Q: What does PBEsol give for Ge2 Si6 V1 W3 (Cm, monoclinic) (biaxially strained by +2% in the (100) plane)?
A: The electronic density of states near the Fermi level (within about 0.4 eV) is 0.269 states/eV per atom, the strain energy is 14.99 meV atom⁻¹ and the average in-plane normal stress (+ tensile, − compressive) is 8.652 GPa.

Task: estimate the rVV10 result for Al2 B3 N6 Sc1 (P-6m2, hexagonal).
Answer: electronic density of states near the Fermi level (within about 0.4 eV) 0.125 states/eV per atom

Q: What does PBE+D3(BJ) give for Mo2 Se8 Ta1 W1 (Cm, monoclinic) (+0.75% strain applied along the [001] axis) (remark: doubtful)?
A: The electronic density of states near the Fermi level (within about 0.4 eV) is 0.270 states/eV per atom.

Q: What does LDA give for Co1 Ni1 Si4 (C2/m, monoclinic) (biaxially strained by -3% in the (010) plane)?
A: The electronic density of states near the Fermi level (within about 0.4 eV) is 0.177 states/eV per atom, the strain energy is 26.91 meV atom⁻¹ and the average in-plane normal stress (+ tensile, − compressive) is -12.44 GPa.

Task: estimate the MS2 result for spinel V3O4 (biaxially strained by +2.4% in the (001) plane).
Answer: electronic density of states near the Fermi level (within about 0.4 eV) 0.311 states/eV per atom, spin polarisation in the vicinity of the Fermi level 97.43 %, largest local spin magnetic moment μ_spin 2.217 μB, strain energy -10.86 meV atom⁻¹ and average in-plane normal stress (+ tensile, − compressive) 1.623 GPa

Q: What does PBE+D3(BJ) give for Mo4Se3Te5 (Pm)?
A: The electronic density of states near the Fermi level (within about 0.4 eV) is 0.343 states/eV per atom.

Q: What does PBE give for Co3 Fe4 Pd1 (P4/mmm, tetragonal) (P4/mmm-ordered, unlike-pair fraction 33%)?
A: The electronic density of states near the Fermi level (within about 0.4 eV) is 0.909 states/eV per atom, the spin polarisation in the vicinity of the Fermi level is -61.46 % and the largest local spin magnetic moment μ_spin is 2.745 μB.

Task: estimate the rev-vdW-DF2 result for WMo2VS8 (Imm2) (-3.6% biaxial strain in the (010) plane, other dimensions held).
Answer: electronic density of states near the Fermi level (within about 0.4 eV) 0.293 states/eV per atom, strain energy 42.37 meV atom⁻¹ and average in-plane normal stress (+ tensile, − compressive) -11.38 GPa

Task: estimate the vdW-DF-cx result for Re1 S6 Se2 V3 (P3m1, trigonal) (in the unit cell of Mo3ReS6Se2).
Answer: electronic density of states near the Fermi level (within about 0.4 eV) 0.655 states/eV per atom, spin polarisation in the vicinity of the Fermi level -5.22 % and largest local spin magnetic moment μ_spin 0.692 μB

Task: estimate the optB88-vdW result for cobalt monoaluminide (Imma, orthorhombic) (remark: doubtful).
Answer: electronic density of states near the Fermi level (within about 0.4 eV) 0.884 states/eV per atom

Task: estimate the PBE result for Al9 Ru2 (P21/c, monoclinic) (at p = 6 GPa).
Answer: electronic density of states near the Fermi level (within about 0.4 eV) 0.371 states/eV per atom

Q: What does PBE give for HfCrC (Pnma)?
A: The electronic density of states near the Fermi level (within about 0.4 eV) is 0.757 states/eV per atom.

Q: What does PBE give for ordered Ta0.5Nb0.5C (P-6, hexagonal) (at p = 2.5 GPa)?
A: The electronic density of states near the Fermi level (within about 0.4 eV) is 0.532 states/eV per atom.

Task: estimate the PBE result for Mo1 Si4 Zr1 (P2, monoclinic) (+1.6% strain applied along the [001] axis).
Answer: electronic density of states near the Fermi level (within about 0.4 eV) 0.316 states/eV per atom, strain energy 2.814 meV atom⁻¹ and σ (uniaxial, tension positive) 3.724 GPa

Q: What does PBE+SOC give for Ti3TaNb4Ru8 (P4mm)?
A: The electronic density of states near the Fermi level (within about 0.4 eV) is 0.779 states/eV per atom.

Q: What does LDA give for Ge1 Li6 Ni6 Sn1 Zn2 (Fmm2, orthorhombic) (in the unit cell of Pt6Li6Zn2SnGe)?
A: The electronic density of states near the Fermi level (within about 0.4 eV) is 0.631 states/eV per atom.

Task: estimate the PBEsol result for Si8 Ta3 W1 (C2, monoclinic).
Answer: electronic density of states near the Fermi level (within about 0.4 eV) 0.468 states/eV per atom

Task: estimate the r2SCAN+SOC result for Al4 As4 Bi1 In2 P1 (P3m1, trigonal).
Answer: electronic density of states near the Fermi level (within about 0.4 eV) 0.129 states/eV per atom

Task: estimate the r2SCAN+D4 result for Al1 B2 Sb3 (P-6m2, hexagonal).
Answer: electronic density of states near the Fermi level (within about 0.4 eV) 0.309 states/eV per atom

Q: What does PBE give for CuAu-I-type PtMn?
A: The electronic density of states near the Fermi level (within about 0.4 eV) is 0.546 states/eV per atom and the largest local spin magnetic moment μ_spin is 3.520 μB.
In experiments on it, the ordered moment is 4.3 μB (for Mn, atomically ordered).

Q: What does PBE give for D88 pentamolybdenum trisilicide (under uniaxial strain of -3% in the [0001] direction, other dimensions fixed)?
A: The electronic density of states near the Fermi level (within about 0.4 eV) is 0.786 states/eV per atom, the strain energy is 18.54 meV atom⁻¹ and the σ (uniaxial, tension positive) is -13.57 GPa.

Task: estimate the PBEsol result for CuGe2Zn3O6 (P4mm) (at 1.5 GPa) (remark: doubtful).
Answer: electronic density of states near the Fermi level (within about 0.4 eV) 0.157 states/eV per atom

Q: What does SCAN give for Mo1 Nb3 O8 (Cmmm, orthorhombic) (biaxially strained by -3% in the (100) plane)?
A: The electronic density of states near the Fermi level (within about 0.4 eV) is 0.241 states/eV per atom, the spin polarisation in the vicinity of the Fermi level is -18.84 % and the largest local spin magnetic moment μ_spin is 1.958 μB.

Task: estimate the PBEsol result for Se4 V1 W1 (P21/c, monoclinic) (opposite spins on successive (001) layers).
Answer: electronic density of states near the Fermi level (within about 0.4 eV) 0.687 states/eV per atom, largest local spin magnetic moment μ_spin 0.710 μB and energy relative to the ferromagnetically initialized configuration 38.06 meV per V atom

Task: estimate the rev-vdW-DF2 result for I2 Mo1 P2 W1 (Pmc21, orthorhombic) (+1% strain applied along the [001] axis).
Answer: electronic density of states near the Fermi level (within about 0.4 eV) 0.610 states/eV per atom, strain energy 0.773 meV atom⁻¹ and σ (uniaxial, tension positive) 1.093 GPa

Q: What does GFN1-xTB (tight binding) give for Mo3 S6 Se2 Ta1 (Imm2, orthorhombic) (-1% strain applied along the [100] axis)?
A: The electronic density of states near the Fermi level (within about 0.4 eV) is 0.358 states/eV per atom.

Q: What does rev-vdW-DF2 give for Al1 C4 Sn1 Ta6 (P-6m2, hexagonal)?
A: The electronic density of states near the Fermi level (within about 0.4 eV) is 0.344 states/eV per atom.

Task: estimate the WC result for MgZn2-type ScFe2 (NM calculation).
Answer: electronic density of states near the Fermi level (within about 0.4 eV) 1.501 states/eV per atom

Task: estimate the BLYP result for O8 Si2 W1 Zr1 (Pm, monoclinic) (in the unit cell of WGeSi2O8).
Answer: electronic density of states near the Fermi level (within about 0.4 eV) 0.199 states/eV per atom

Task: estimate the PBE result for Cu2 Ni6 Pd1 Sn3 (P-3m1, trigonal) (at p = 6 GPa).
Answer: electronic density of states near the Fermi level (within about 0.4 eV) 0.535 states/eV per atom

Q: What does PBEsol give for Co6 Ge3 Mg1 Si3 (P-6m2, hexagonal) (biaxially strained by +1.2% in the (0001) plane)?
A: The electronic density of states near the Fermi level (within about 0.4 eV) is 0.540 states/eV per atom.

Q: What does PBEsol give for Fe2 Hg1 Sb4 Zn1 (P-3m1, trigonal)?
A: The electronic density of states near the Fermi level (within about 0.4 eV) is 0.797 states/eV per atom, the spin polarisation in the vicinity of the Fermi level is -47.60 % and the largest local spin magnetic moment μ_spin is 1.277 μB.